Simulation summary

1. (101) surface of α-cristobalite SiO2 with 4.9 Q³ silanols per nm², reaction O-Sn(tBu)(NMe2)2* + H2O → O-Sn(tBu)(NMe2)(OH)* + HNMe2 (co-reactant's ligand exchange; following O-H* + Sn(tBu)(NMe2)3 → O-Sn(tBu)(NMe2)2* + HNMe2; the grafted Sn is bonded to one O of the surface), simulation box cross-sectional area: 1.63 nm2: transition-state theory on HSE06-D3(BJ)//r²SCAN+rVV10 with a ωB97M-V cluster correction (remark: r2SCAN+rVV10 missed its lab check on barriers; the products lie above the transition state) log10(r/s⁻¹) per free site from the gas at 1 Torr and 200 °C 4.9, log10(r/s⁻¹) per free site from the gas at 1 Torr and 300 °C 4.3, log10(r/s⁻¹) per free site from the gas at 1 Torr and 400 °C 3.9, log10 k for the surface reaction of the adsorbed reactant (k in s⁻¹, 100 °C) 7.7, log10 k for the surface reaction of the adsorbed reactant (k in s⁻¹, 200 °C) 8.5, log10 k for the surface reaction of the adsorbed reactant (k in s⁻¹, 300 °C) 9.1
2. Mo2C (Pbcn), F trapped at a vacancy of Mo: r2SCAN meta-GGA (remark: not checked against measurements) log10 of the vacancy-to-host-atom ratio at which half of the fluorine is trapped at 100 °C -31.2, log10 of the vacancy-to-host-atom ratio at which half of the fluorine is trapped at 400 °C -17.2, log10 of the vacancy-to-host-atom ratio at which half of the fluorine is trapped at 800 °C -10.7
3. clean Ge(100)-p(2×2) surface with asymmetric dimers, Al atom (in CH3Al; bonded to C, and to 3 Ge of the surface) of the adsorbed product of the step AlMe2* → AlMe* + Me* (earlier: AlMe3 monomer dissociates at its bond to Me), coverage 0.78 × 10¹⁴ cm⁻²: r²SCAN on r²SCAN+rVV10 geometries (remark: the product may have lower forms) Q_Bader of Al (ground state) 1.85 e, QTAIM charge of Al in the presence of the core hole, including the hole's charge 0.86 e, extra electrons in the adsorbate's Bader volumes with the core hole relative to the ground state (overestimate of charge transfer) 1.64
4. dissociative ionization of gaseous Mn(NH2)(CO)3 by electron impact to give Mn(NH2)(CO)2 + CO⁺ + 2 e⁻: CCSD(T)//ωB97X-D3(BJ) (remark: not checked against measurements; some of this molecule's thresholds have a large triples correction; a ground state's spin is unsure) thermochemical reaction threshold ΔE(0 K) 15.57 eV
5. α-Al2O3, ruthenium in an interstitial position (Ru_i), charge +3, spin 1/2, about C1 symmetry, nucleus: Al with 6 O at 1.85 to 1.92 Å and 1 Ru at 2.26 Å, part of the defect, 2.26 Å from the atom with the most spin: PBEsol on HSE06 geometries (remark: the isotropic part lacks core polarization) isotropic component of the aluminum-27 hyperfine interaction -7.42 MHz, axial part b of the aluminum-27 hyperfine interaction (A∥ = A_iso + 2b) 0.85 MHz
6. rutile TiO2 supercell (16 formula units) with 1 Nd and 1 Ta substituting for Ti atoms, lowest-energy ordering found, stress-free Cm structure, ideal rutile setting with a ≤ b, clamped single-domain response at 0 K: DFT (PBEsol) (remark: the same calculation in r2SCAN+rVV10 missed its lab check; the rutile cell is partly reconstructed; the rutile cell can't hold a distortion that may lower it; the cell is polar, so this may be a frozen ferroelectric's response; undoped rutile TiO2 comes out much too soft) large-signal permittivity along b over ±1 MV/cm 252, P_ind along b (E = 1 MV/cm, stiffer sense) 18.68 μC/cm2, b-axis energy storage density (ESD) at 1 MV/cm in the stiffer sense 9.74 J/cm³, ΔP_b from 0 to 1 MV/cm (E ∥ b, softer sense) 25.82 μC/cm2, dielectric energy density at 1 MV/cm applied in the more easily polarised sense of the b axis 14.93 J/cm³
7. amorphous In-Ga-Zn oxide (In:Ga:Zn = 2:1:3), O atom (neighbours In at 2.16 Å (which has 6 O), In at 2.17 Å (6 O), In at 2.19 Å (5 O), In at 2.20 Å (5 O); 2.98 Å from the defect) at an O vacancy (charge +2; the missing O was bonded to 2 In and 2 Zn; nearest metals In at 2.3 Å, In at 2.6 Å, Zn at 2.7 Å, Zn at 3.0 Å and Zn at 3.1 Å): r2SCAN meta-GGA (remark: such values missed their lab check; a learned potential made the glass; the sign means little, as η is near 1) NQCC C_Q for ¹⁷O 1.83 MHz, EFG tensor asymmetry 0.96
8. aqueous cleavage of the Sn-O bond of Sn(CH3)(OH)2-OSn(OH)2CH3 (a cluster model of a tin-oxo resist) by Cl⁻, 1 M etchant, 3 more waters treated explicitly, bond from the metal to the incoming group forms first: ωB97M-V/SMD//B3LYP-D4 (remark: this method missed its lab check; the metal has fewer neighbors than in many solids, so may react far more easily than its film; the metal may hold too few waters; ωB97M-V's barriers on metals are below measured ones; forms with a further bridge, which can be much lower, were left out) Gibbs free energy barrier at 25 °C (largest rise from the reactants or any preceding minimum) 25.9 kJ mol⁻¹, log10 of the reaction rate per bond in 1/s from the Eyring equation at 25 °C with 1 M etchant 8.3
9. Cu (Fm-3m), pair of substitutional cobalt (replacing copper) and interstitial boron atoms, 108-site cell, d_pair = 3.06 Å, 3 host neighbors in common, CN(B–Cu) = 6: r2SCAN meta-GGA (remark: a lower filling of the d orbitals may be missing) magnetic moment on the Co atom 1.89 Bohr magnetons, magnetic moment on the B atom 0.00 Bohr magnetons
10. an N dangling bond (backed by two Si and one Ga) near the interface of Si3N4 on the polar faces of Al0.25Ga0.75N, 1.5 Å into the amorphous Si3N4 from interface 1, the metal face, (0001), of Al0.25Ga0.75N against Si3N4, total charge 0, reaction: N-H + H′2 → N-H′ + HH′: r²SCAN + harmonic transition-state theory (remark: one path at one site in one model; only H's modes are counted; no tunnelling; not checked against measurements) forward kinetic isotope effect, k_H/k_D, at 125 °C 3.1, forward kinetic isotope effect, k_H/k_D, at 400 °C 2.4, kinetic isotope effect on the reverse rate constant, k_H/k_D, at 125 °C 3.1, kinetic isotope effect on the reverse rate constant, k_H/k_D, at 400 °C 2.4
11. Si(111)–SiO2 interface, Si atom (bonded to 4 Si at 2.31 to 2.35 Å; 4.0 Å from the defect's centre; 4.2 Å into the Si from the interface) at a Si vacancy (charge -1; spin moment 1 μB; 0.9 Å into the Si from the interface) in a stack: HSE06 hybrid DFT (remark: one small model of the interface; the carrier is trapped on other atoms nearby) IAO partial charge on Si in the ground state -0.01 e
12. RuF5* dissociation to RuF4* + F* on H/Ru(0001) with 11.8 H atoms/nm², slab area 1.02 × 10⁻¹⁴ cm² per cell: r²SCAN+rVV10//rev-vdW-DF2 (remark: the same calculation in rev-vdW-DF2 missed its lab check on clean surfaces' barriers) E_a from the adsorbed reactant 0.33 eV, transition-state energy relative to the gas-phase reactant -3.09 eV, transition-state destabilization relative to the clean surface, both energies referenced to the gas (positive = less stable) 1.43 eV
13. H2O adsorbed on Rh(111) precovered with 1.9 (EtCp) per nm², 1.57 nm² cell: rev-vdW-DF2 net Bader charge of the adsorbate -0.07 e, work-function difference between the surface with and without the adsorbate 0.11 eV, highest harmonic vibrational frequency of the adsorbate 3701 1/cm
14. F_O in the TiN(001)/m-HfO2(010)/TiN(001) stack with 3.7 excess O per nm², monoclinic HfO2 region, 4.7 Å away from the last atomic plane of the electrode at interface 1, bonded to 3×Hf, 9.4×10¹³ cm⁻²: r2SCAN meta-GGA (remark: one site in one model; includes a wider rearrangement of the stack; not checked against measurements) ΔE_f at the gate-electrode Fermi level, F2 and O2 molecules as references -0.38 eV
15. a-HfO2 with OH coverage of 6.7 nm⁻², Sn atom (bonded to 4 Cl, and to 2 O of the surface) of intact adsorbed SnCl4, coverage 0.84 × 10¹⁴ cm⁻²: HSE06 ΔSCF on r²SCAN+rVV10 geometries (remark: not checked against measurements; one small patch, and a learned potential made the glass) Sn 3d5/2 chemical shift referenced to the tin atom bonded to 4 Cl in the free SnCl4 molecule -2.97 eV
16. a-ZrO2/a-Al2O3 stack, O atom (bonded to 3 Zr at 1.99 to 2.24 Å; 2.4 Å from the defect's centre; 0.7 Å into the amorphous ZrO2 from the interface) at an O vacancy (charge -1; spin moment 1 μB; 1.9 Å into the amorphous ZrO2 from the interface) in a stack: PBEsol ΔSCF on HSE06 geometries (remark: atoms' shifts narrowly missed their lab check; one small model of the interface) ΔE_init(O 1s) relative to the mean binding energy inside defect-free a-ZrO2 0.07 eV, O 1s binding energy shift arising from final-state effects, relative to the average line inside the amorphous ZrO2 in the absence of the defect -0.18 eV